{"formula": "cyclodecasulfur (S)", "sg": "C2/c", "xc": "r²SCAN+D3(BJ)", "calculated VBM–CBM gap [eV]": 2.07, "measured": "S (native sulfur, Fddd): band gap = 2.6 eV (approximate)"}
{"formula": "PbCsH", "sg": "P21/m", "xc": "HSE", "calculated VBM–CBM gap [eV]": 0.66}
{"formula": "Pb2BaCs2Te4", "sg": "C2/m", "xc": "HSEsol", "calculated VBM–CBM gap [eV]": 1.30}
{"formula": "Au2Ca", "sg": "P6/mmm", "xc": "HSE", "calculated VBM–CBM gap [eV]": 0.00}
{"formula": "C2HgN2Se2", "sg": "P21/c", "case": "uniaxial strain ∥ [010]: -3%", "xc": "mTASK", "calculated VBM–CBM gap [eV]": 3.04}
{"formula": "Co2NiTi", "sg": "P4/mmm", "case": "P = 2.5 GPa", "xc": "PBEsol+DMFT", "calculated VBM–CBM gap [eV]": 0.00}
{"formula": "Au3AgPd20", "sg": "I4/mmm", "case": "uniaxial strain ∥ [110]: +0.8%", "xc": "HSE", "calculated VBM–CBM gap [eV]": 0.00}
{"formula": "Zn3Pt5", "sg": "Cmmm", "case": "+2% [001] uniaxial strain, lateral dimensions fixed", "xc": "GGA-PBEsol", "calculated VBM–CBM gap [eV]": 0.00}